V_O defect in the interface region of a-Al₂O₃ on a-InGaZn₄O₇ (at a depth of 3.0 Å in amorphous Al₂O₃ from interface 1, 3-fold coordinated by Al) was studied in HSE06 hybrid DFT (remark: one site in one model; one charge is only metastable; the defect moves or rebonds away from this site; not converged with the cell's size; a lower structure may be missing; this method missed its lab check), where its defect level (+2/0) above E_V of a-InGaZn₄O₇ equals 3.73 eV, its trap depth below the conduction band of amorphous InGaZn₄O₇, +2/0 transition equals -1.26 eV, its defect level (+2/0) above E_V of a-Al₂O₃ equals 3.75 eV and its trap depth below the conduction band of amorphous Al₂O₃, +2/0 transition equals 1.69 eV.
V_O defect in the interface region of a-HfO₂ on a-InGaZn₄O₇ (d_int = 0.2 Å (in a-HfO₂, from interface #1)) was studied in TASK (remark: one site in one model; one charge is only metastable; the defect moves or rebonds away from this site; a lower structure may be missing; the same calculation in HSE06 missed its lab check), where its defect level (+2/0) above E_V of a-InGaZn₄O₇ equals 4.06 eV.